Calculated properties

formula  space group  system  lab value  method  remark  result
Ta₃Ru₃AgAl  #25  cell parameters taken from Mo₃Ru₃AgAl  -  PBEsol  -  Debye temperature derived from elastic moduli 367.5 K
CaMgCo₂Si₂  #164  external pressure of 6 GPa  -  r2SCAN  -  density of states within about 0.2 eV of the Fermi energy 0.316 states/eV per atom; spin polarization ratio near the Fermi energy 30.48 %; highest spin moment of any atom 0.568 Bohr magnetons
C₂H₆Cd  #14  -  -  HSE06+D3(BJ)  doubtful  directional harmonic mean hole mass ⟨1/m_h*⟩⁻¹ 1.787 m₀
CrMoAs₂  #26  -  -  HSE06  -  density of states within about 0.2 eV of the Fermi energy 0.396 states/eV per atom
LaCrO₃  #74  -  LaCrO3 (perovskite, Pnma): density = 6.74 g/cm³  r2SCAN  -  a-axis length 5.468 angstrom; lattice parameter b 7.735 angstrom; lattice parameter c 5.536 angstrom; ρ 6.777 g cm⁻³; average distance from each atom to its closest neighbor 2.056 angstrom
AgSn  #221  -  -  r2SCAN  -  E_form 0.21 eV atom⁻¹
TiIr₇  #225  -  -  PBEsol  -  density of states within about 0.2 eV of the Fermi energy 0.739 states/eV per atom; Hill shear modulus 220.3 GPa; E_VRH 548.2 GPa; stiffness matrix element C11 581.9 GPa; stiffness matrix element C12 245.0 GPa; stiffness matrix element C44 263.6 GPa
Ag₃CuIn₄Te₈  #81  -  -  WC  doubtful: the gap is so narrow that the bands may be crossed or inverted  theoretical E_g (direct) 0.093 eV